First-principles data

At the HSE06+BSE level, AcHgO6I (P312) (+3% biaxial strain in the (10-10) plane) shows a binding energy of the first direct exciton of 0.608 eV. At the HSE06 hybrid DFT level, orthorhombic Cu2SnTe3 (Imm2, no. 44) (+2% isotropic strain within the (010) plane) shows a cell volume per atom of 29.8 Å³ per atom. At the DFT (PBEsol) level, monoclinic Ca4SOF4 (C2/m, no. 12) shows a lowest Γ-point phonon frequency excluding acoustic modes (imaginary reported as negative) of 35.58 cm^-1, an ε_∞ (isotropic average) of 3.205 and a n_avg (long-wavelength limit, mean over directions) of 1.790. At the DFT (PBEsol) level, trigonal LaYO3 (P3m1, no. 156) (superlattice period 1 + 1) shows a lattice thermal conductivity (κ_xx + κ_yy + κ_zz)/3 at 300 K of 4.964 W/mK, an in-plane (⊥ c) lattice thermal conductivity at 300 K of 4.908 W/mK, a lattice contribution to the c-axis thermal conductivity at 300 K of 5.077 W/mK and an average lattice thermal conductivity of the isotopically pure crystal at 300 K of 4.965 W/mK. At the HSE06 hybrid DFT level, CdHg4Se3Te2 (Cm) shows a cell volume per atom of 31.7 Å³ per atom. At the HSE06 hybrid DFT level, NbHfCN (I-4m2) shows a calculated E_gap of 0.00 eV. According to DFT-LDA, monoclinic CdZn5SSe5 (Cm, no. 8) (+2.4% [001]/[010] shear strain) has a calculated E_gap of 1.09 eV. According to DFT (PBEsol), CsCdSbCl6 (P312) has a cell volume per atom of 34.6 Å³ per atom. At the LDA+SOC level, trigonal Sn2Si3C4Ge (P3m1, no. 156) (-0.5% uniaxial strain parallel to [11-20]) shows a mean density of states in a window of roughly ±0.2 eV centred on E_F of 0.106 states/eV per atom. At the DFT (PBEsol) level, orthorhombic TlIn4I2Br3 (Imm2, no. 44) shows a cell volume per atom of 36.5 Å³ per atom. At the PBEsol+SOC level, hexagonal LuYPd4Al2 (P-6m2, no. 187) shows a mean density of states in a window of roughly ±0.2 eV centred on E_F of 0.576 states/eV per atom. At the N12 level, Na2CaMgAs2 (P-4m2) (remark: without LO-TO splitting) shows a highest optical phonon frequency at Γ of 270 cm^-1.